Simulation summary

When the bound Ar–vacancy pair, with the vacancy on the Si site, in Ni<sub>2</sub>Si (Pnma, orthorhombic) (Ar with 10 Ni and 2 Si neighbors, including vacancy formation, chemical potentials from gaseous Ar and pure Si) is calculated with RPBE on rescaled r²SCAN geometries (remark: not checked against measurements), the solution energy without ZPE correction is 8.05 eV and the dissolution energy with r2SCAN zero-point correction is 8.09 eV.
When one Ne atom in Al<sub>3</sub>O<sub>3</sub>N glass (min.-energy site, 1 cell, d(center–nearest atom) = 2.18 Å in pristine glass, min. contact d(Ne···Al) = 2.27 Å) is calculated with PBE0-D3(BJ) on r²SCAN+rVV10 geometries (remark: not checked against measurements; a learned potential made the glass), the energy of solution from the gas phase (negative if energetically favourable) is 0.77 eV.
When Sn<sub>N</sub> in Ta<sub>4</sub>N<sub>5</sub> (I4/m, tetragonal) (lowest of the nonequivalent sites, elemental-reference or zero-vacancy-energy bounds for the rich limits, equilibrium with other compounds disregarded) is calculated with optB86b-vdW on r²SCAN geometries (remark: not checked against measurements), the solution energy of Sn under Ta-rich conditions, relative to bulk Sn is 4.73 eV and the solution energy of Sn under N-rich conditions, relative to bulk Sn is 6.78 eV.
When one H2 molecule in amorphous Y2O3 (at one cell's lowest site, centred 2.28 Å from the nearest atom of the undisturbed glass, closest contact H to O 2.05 Å) is calculated with r²SCAN+rVV10 (remark: not checked against measurements; a learned potential made the glass; for the intact gas, which may also react with the glass), the energy of solution from the gas phase (negative if energetically favourable) is 0.08 eV and the ZPE correction to E<sub>sol</sub> is 0.16 eV.
When the C–vacancy complex in Ta (P4<sub>2</sub>/mnm, tetragonal) (the lowest of the inequivalent Ta sites, C next to 7 Ta, host Ta displaced off the lattice sites, including the vacancy's formation, C taken from CH4 with release of H2) is calculated with PBEsol on rescaled r²SCAN geometries (remark: not checked against measurements), the solution energy without ZPE correction is 3.24 eV and the dissolution energy with r2SCAN zero-point correction is 2.68 eV.
When an interstitial Pb solute atom in hydrogen-containing amorphous silicon nitride (SiN:H, 20% H) (q = +4 e, Fermi level in mid-gap, arithmetic mean over the global-minimum sites of the cells) is calculated with HSE06 on r²SCAN geometries (remark: not checked against measurements; the glass is a bond-switching model; the guest binds to a flaw of the glass in some cells), the formation energy with μ_Pb set to the energy of an isolated Pb atom is 4.01 eV.
We ran HSE06 on r²SCAN geometries on an extra Ge atom in hydrogenated amorphous silicon carbide (SiC:H) with 42% H (charge 0, mean over cells' lowest sites) (remark: not checked against measurements; the glass is a bond-switching model) and found that its formation energy with μ_Ge set to the energy of an isolated Ge atom is -2.64 eV.
When B<sub>i</sub> in PtAl<sub>2</sub> (Fm-3m, cubic) (energetically preferred kick-out site, B on the Pt site with the Pt atom pushed off-lattice, B coordinated by 8 Al, B<sub>2</sub>H<sub>6</sub> as B source, H<sub>2</sub> as by-product) is calculated with RPBE on rescaled r²SCAN geometries (remark: not checked against measurements; the lowest interstitial has a host atom off its site, which may take a high barrier to reach; in the undisturbed crystal it would dissolve less, bind to vacancies much more strongly and perhaps move faster), the solution energy without ZPE correction is 1.64 eV and the dissolution energy with r2SCAN zero-point correction is 1.28 eV.
When Sb<sub>Zr</sub> in ZrC (Fm-3m, cubic) is calculated with DFT-r2SCAN (remark: not checked against measurements), the solution energy of Sb relative to bulk Sb and bulk Zr is 6.61 eV.
When Os<sub>Si</sub> in WSi<sub>2</sub> (I4/mmm, tetragonal) is calculated with DFT-r2SCAN (remark: not checked against measurements; may not be converged with the cell's size), the solution energy of Os relative to bulk Os and bulk Si is 3.82 eV.
When Cd<sub>P</sub> in MoP (P-6m2, hexagonal) (Δμ<sub>i</sub> ≤ 0 and vacancy E<sub>f</sub> ≥ 0 as the only bounds on the rich limits, no limits from other compounds) is calculated with PBEsol on r²SCAN geometries (remark: not checked against measurements), the solution energy of Cd under Mo-rich conditions, relative to bulk Cd is 2.44 eV and the solution energy of Cd under P-rich conditions, relative to bulk Cd is 3.97 eV.
When Re<sub>i</sub> in TaC (Fm-3m, cubic) is calculated with PBEsol on r²SCAN geometries (remark: not checked against measurements), the solution energy of Re relative to bulk Re is 10.75 eV.